Within PBEsol, O3-VNaS₂ (remark: not the ground state) is found to have a min. optical phonon freq. at Γ (imag. as negative) of 147.8 cm-1.
Within PET-MAD-S 1.6 (machine-learned potential), AgRu₂Nb [Fm3̄m, No. 225] is found to have a min. optical phonon freq. at Γ (imag. as negative) of 134.7 cm-1.
Within r2SCAN, FeRuTe₂Se₂ [P2/m, No. 10] (biaxial ε∥ = +1%, (100) plane) (remark: doubtful) is found to have a min. optical phonon freq. at Γ (imag. as negative) of 113.7 cm-1.
Within PET-OMat-S+D3(BJ) (machine-learned potential), InBi₈LiTe₁₄ [P2/m, No. 10] is found to have a min. optical phonon freq. at Γ (imag. as negative) of 20.06 cm-1.
wurtzite GaSb [P63mc] was studied in PET-OMat-S+D3(BJ) (machine-learned potential), where its min. optical phonon freq. at Γ (imag. as negative) equals 36.95 cm-1.
cubic HfSrO₃ was studied in PBEsol (remark: doubtful), where its min. optical phonon freq. at Γ (imag. as negative) equals -51.27 cm-1.
Within PET-OMAD-S (machine-learned potential), SrGaSnH [P3m1] is found to have a min. optical phonon freq. at Γ (imag. as negative) of 106.8 cm-1.
Cu₂Pt₇Co₃Fe₂ [P4mm, No. 99] was studied in SevenNet-0 (machine-learned potential), where its min. optical phonon freq. at Γ (imag. as negative) equals 23.83 cm-1.
Within PET-OMat-S (machine-learned potential), a sheet of In2TeSe (+1% biaxial strain in its plane) is found to have a min. optical phonon freq. at Γ (imag. as negative) of 33.69 cm-1.
InBSb₂ [P4̄m2, No. 115] (biaxial ε∥ = -2%, (001) plane) was studied in PET-OMAD-S (machine-learned potential), where its min. optical phonon freq. at Γ (imag. as negative) equals 75.94 cm-1.
Within MACE-MPA-0+D3(BJ) (machine-learned potential), Ti₃GeO₈ [Cmmm, No. 65] is found to have a min. optical phonon freq. at Γ (imag. as negative) of 83.75 cm-1.
Within SevenNet-l3i5 (machine-learned potential), K₂Ge₂CS [P3m1, No. 156] is found to have a min. optical phonon freq. at Γ (imag. as negative) of 48.78 cm-1.
AlLiH₄ [I4₁/a, No. 88] was studied in PBE+D3(BJ), where its min. optical phonon freq. at Γ (imag. as negative) equals 146.1 cm-1.
AgZr₂ [I4/mmm, No. 139] was studied in PET-MAD-S 1.6 (machine-learned potential), where its min. optical phonon freq. at Γ (imag. as negative) equals 120.1 cm-1.
Within PET-MAD-S 1.6 (machine-learned potential), Cd3P2 [P-3m1] is found to have a min. optical phonon freq. at Γ (imag. as negative) of 59.46 cm-1.
Within SevenNet-0 (machine-learned potential), Zn₂GeSiN₄ [Pc, No. 7] is found to have a min. optical phonon freq. at Γ (imag. as negative) of 129.3 cm-1.
Within PBEsol, ZnMgO₂ [P4mm, No. 99] (+1.5% uniaxial deformation along [001], cell otherwise fixed) is found to have a min. optical phonon freq. at Γ (imag. as negative) of 97.91 cm-1, a mean electronic dielectric constant ε∞ of 4.249, a directionally averaged long-wavelength refractive index of 2.061 and a linear birefringence (e-ray index minus o-ray index) of -0.025.
Within RPBE, In₂AsSb [P4̄m2, No. 115] (P = 1.5 GPa) is found to have a min. optical phonon freq. at Γ (imag. as negative) of 42.04 cm-1.
Hg₅SeTe₄ [I4̄, No. 82] was studied in PET-OMat-S+D3(BJ) (machine-learned potential), where its min. optical phonon freq. at Γ (imag. as negative) equals 22.18 cm-1.
Within AM05, cubic WO₃ (biaxial ε∥ = +0.5%, (001) plane) is found to have a min. optical phonon freq. at Γ (imag. as negative) of -303.2 cm-1.
Within r2SCAN, CSi₇ [Pmm2, No. 25] is found to have a min. optical phonon freq. at Γ (imag. as negative) of 114.2 cm-1.
Within PBE+D3(BJ), InS [C2/m] (+3% biaxial strain in the (010) plane) is found to have a min. optical phonon freq. at Γ (imag. as negative) of 57.93 cm-1.
Within MACE-MPA-0 (machine-learned potential), TiSiO4 [I-4] is found to have a min. optical phonon freq. at Γ (imag. as negative) of 76.98 cm-1.
A nanosheet of CdSnSSe was studied in PBEsol, where its min. optical phonon freq. at Γ (imag. as negative) equals 60.55 cm-1.
fluorite-type LaH2 [Fm-3m] was studied in optB88-vdW, where its min. optical phonon freq. at Γ (imag. as negative) equals 790.8 cm-1.
VMnCa₂O₆ [P4/mmm, No. 123] was studied in SevenNet-0 (machine-learned potential), where its min. optical phonon freq. at Γ (imag. as negative) equals -124.9 cm-1.
HgZnSeTe [Pmm2, No. 25] (biaxial ε∥ = +1%, (100) plane) was studied in SevenNet-0 (machine-learned potential), where its min. optical phonon freq. at Γ (imag. as negative) equals 33.85 cm-1.
anatase HfO2 [I41/amd] was studied in PBEsol, where its min. optical phonon freq. at Γ (imag. as negative) equals 117.5 cm-1.
Within r2SCAN, ScAlN2 [R-3m] is found to have a min. optical phonon freq. at Γ (imag. as negative) of 171.5 cm-1.
marcasite-type RuAs2 [Pnnm] (+2.4% biaxial strain in the (001) plane) was studied in PBE, where its min. optical phonon freq. at Γ (imag. as negative) equals 119.0 cm-1.
Within PBE, TiSi [Cmmm, No. 65] (+1.6% biaxial strain parallel to (010), zero out-of-plane strain) is found to have a min. optical phonon freq. at Γ (imag. as negative) of 127.2 cm-1.
Rb₂Mg₂SbBi [P4mm, No. 99] (ε_[001] = +1%, uniaxial) was studied in PET-MAD-S 1.6 (machine-learned potential), where its min. optical phonon freq. at Γ (imag. as negative) equals 59.56 cm-1.